DFT results

1. Ta2Si(101)/MgWO4(010) stack: r2SCAN+rVV10 (remark: this method failed a lab check: work of separation) separation work 1.16 J/m^2
2. P2/c InTaO4(11-1) on P63mc CdSe(10-10): r2SCAN+rVV10 separation work 0.588 J/m^2, minimum atom–atom distance between film and substrate 2.26 Å, interfacial dipole shift 0.151 eV
3. TiW(100) [bcc (100)]/cubic TaN(100) stack: r2SCAN+rVV10 separation work 5.45 J/m^2, minimum atom–atom distance between film and substrate 2.08 Å, contact potential difference (CPD) 0.898 eV
4. Cmc21 Sr2Nb2O7(010) on P63/mmc AgAlO2(10-10): r2SCAN+rVV10 separation work 0.773 J/m^2, minimum atom–atom distance between film and substrate 2.35 Å, interfacial dipole shift -0.949 eV
5. Cu(100)/PdSb2(100) stack: r2SCAN+rVV10 separation work 1.89 J/m^2, minimum atom–atom distance between film and substrate 2.42 Å, contact potential difference (CPD) -0.0421 eV
6. Pnma Ca3SiO(001) on Fm-3m Mg2Si(110): r2SCAN+rVV10 separation work 1.19 J/m^2, minimum atom–atom distance between film and substrate 2.91 Å, interfacial dipole shift -1.56 eV
7. Co2B(110)/Ru(0001) stack: r2SCAN+rVV10 separation work 4.86 J/m^2, minimum atom–atom distance between film and substrate 2.31 Å, contact potential difference (CPD) -0.210 eV
8. HfSiS(001)/ZnTiO3(10-14) stack: r2SCAN+rVV10 (remark: this method failed a lab check: work of separation) separation work 0.400 J/m^2
9. Ag(110)/TlF(001) stack, coincidence cell 3: r2SCAN+rVV10 (remark: this method failed a lab check: work of separation) separation work 0.689 J/m^2
10. MgS(100)/MgSc2S4(110) stack: r2SCAN+rVV10 separation work 0.468 J/m^2, minimum atom–atom distance between film and substrate 2.55 Å, interfacial dipole shift -0.313 eV
11. AlP(100)/SrBi2Ta2O9(100) stack: r2SCAN+rVV10 separation work 2.95 J/m^2, minimum atom–atom distance between film and substrate 1.75 Å, interfacial dipole shift 0.857 eV
12. RuB2(110)/IrP3(110) stack: r2SCAN+rVV10 (remark: this method failed a lab check: work of separation) separation work 2.56 J/m^2
13. Nb2Se3(10-1)/LiI(110) stack: r2SCAN+rVV10 (remark: this method failed a lab check: work of separation) separation work 0.269 J/m^2
14. cubic CuI(110)/Mg2V2O7(001) stack: r2SCAN+rVV10 separation work 0.243 J/m^2, minimum atom–atom distance between film and substrate 2.00 Å, interfacial dipole shift 0.502 eV
15. cubic CdSe(110)/Rb2O(111) stack: r2SCAN+rVV10 separation work 0.306 J/m^2, minimum atom–atom distance between film and substrate 3.50 Å, interfacial dipole shift 2.50 eV
16. LaH2(111)/Er(0001) stack: r2SCAN+rVV10 separation work 1.62 J/m^2, minimum atom–atom distance between film and substrate 2.23 Å, contact potential difference (CPD) -0.846 eV
17. P63/mmc Ti2InN(0001) on Fd-3m YIr2(111): r2SCAN+rVV10 separation work 4.23 J/m^2, minimum atom–atom distance between film and substrate 2.58 Å, contact potential difference (CPD) 1.35 eV
18. Fd-3m ScNi2(111) on P-3m1 La2O2Se(0001): r2SCAN+rVV10 (remark: this method failed a lab check: work of separation) separation work 1.63 J/m^2
19. P63/mmc Ru2B3(10-10) on Pm-3m TmTl(110): r2SCAN+rVV10 separation work 3.17 J/m^2, minimum atom–atom distance between film and substrate 2.54 Å, contact potential difference (CPD) 1.33 eV
20. BaAu2P4(111)/CuInSe2(103) stack: r2SCAN+rVV10 separation work 1.11 J/m^2, minimum atom–atom distance between film and substrate 2.23 Å, interfacial dipole shift -0.998 eV
21. BeSe(110)/hexagonal MoTe2(0001) stack, coincidence cell 2: r2SCAN+rVV10 separation work 0.227 J/m^2, minimum atom–atom distance between film and substrate 3.65 Å, interfacial dipole shift -0.0510 eV
22. P-1 HfZrO4(001) [baddeleyite (001)] on C2/c BiVO4(010), fit 2: r2SCAN+rVV10 separation work 2.30 J/m^2, minimum atom–atom distance between film and substrate 2.20 Å, interfacial dipole shift -0.116 eV
23. SrZnF4(001)/tetragonal ZrO2(100) stack: r2SCAN+rVV10 separation work 1.49 J/m^2, minimum atom–atom distance between film and substrate 2.18 Å, interfacial dipole shift -0.206 eV
24. AlGa3N4(010) [wurtzite (11-20)]/InPO4(011) stack: r2SCAN+rVV10 separation work 1.20 J/m^2, minimum atom–atom distance between film and substrate 1.83 Å, interfacial dipole shift -0.972 eV
25. TiAl(101) on LaScO3(100) (orthorhombic perovskite structure): r2SCAN+rVV10 (remark: this method failed a lab check: a work of adhesion's change between two substrates) ideal work of separation (W_sep) 1.74 J/m^2, interfacial work of adhesion (bounded above by 2γ of the metal) 1.74 J/m^2, equilibrium wetting angle θ_eq 98.6 deg
26. AlB2-type YSi2(11-20)/Fe(111) stack: r2SCAN+rVV10 separation work 3.67 J/m^2, minimum atom–atom distance between film and substrate 2.31 Å, contact potential difference (CPD) -0.0359 eV
27. interface between W(110) and MoN-terminated MoN(11−20) (δ-MoN type): r2SCAN+rVV10 ideal work of separation (W_sep) 4.76 J/m^2, interfacial work of adhesion (bounded above by 2γ of the metal) 4.76 J/m^2, equilibrium wetting angle θ_eq 77.5 deg, interfacial separation 2.07 Å
28. InAs(110)/CaB2O4(001) stack: r2SCAN+rVV10 separation work 0.384 J/m^2, minimum atom–atom distance between film and substrate 2.24 Å, interfacial dipole shift 0.838 eV
29. P42/nmc Zn3P2(100) on I-42d CuInSe2(110): r2SCAN+rVV10 separation work 1.27 J/m^2, minimum atom–atom distance between film and substrate 2.27 Å, interfacial dipole shift -0.0460 eV
30. Nb(110)/hexagonal Si3N4(10-10) stack: r2SCAN+rVV10 (remark: this method failed a lab check: work of separation) separation work 3.38 J/m^2
31. MgAg(100)/SiC(110) (F-43m) stack: r2SCAN+rVV10 (remark: this method failed a lab check: work of separation) separation work 2.07 J/m^2
32. In(001)/ZrH2(112) stack: r2SCAN+rVV10 separation work 1.60 J/m^2, minimum atom–atom distance between film and substrate 2.83 Å, contact potential difference (CPD) 0.842 eV